Simulation summary

PdSn4/SiGe(100) interface by r²SCAN with HSE06 band edges (remark: this method failed its lab check) => Schottky barrier Φn 0.83 eV, Schottky barrier Φp 0.20 eV
PtGeSe(010) [Pca21] covered by PbTiO3(210) [P4mm] by r²SCAN+rVV10 => separation work 0.80 J m-2, shortest nearest-neighbor distance across the interface 2.15 Å, interface dipole -0.39 eV
Ba2CaWO6(001) [I4/m]/AlInP2(100) [P-4m2] [zincblende (110)] heterojunction by r²SCAN+rVV10 with HSE06 band edges => valence band offset ΔEv (positive if lower in the substrate) -2.50 eV, conduction band offset ΔEc (positive if lower in the substrate) -0.44 eV
Pt(110) [Fm-3m] covered by SrF2(110) [Fm-3m] by r²SCAN+rVV10 (remark: an idealized interface; this method failed its lab check) => inverse interface capacitance (electronic response only) 1.2 m²/F, ΔEOT (frozen ions) 0.4 Å
ZrO2(110) [Pca21] covered by In2O3(110) [Ia-3] by r²SCAN+rVV10 => separation work 3.01 J m-2, shortest nearest-neighbor distance across the interface 2.07 Å, interface dipole -0.16 eV
ErSi/AlAs(001) interface by r2SCAN => γ_int -0.34 J m-2
β-Al1.25In0.25Ga0.5O3/β-Al0.5Ga1.5O3 on β-Ga2O3(−201) by a dielectric-dependent hybrid + SOC (remark: this method failed a lab check: barrier for holes) => valence band offset ΔEv (positive if lower in the second layer) -0.106 eV
Rh(111) on a β-gallia-structured Al2O3(100) substrate by r²SCAN+rVV10 => interfacial spacing d 2.43 Å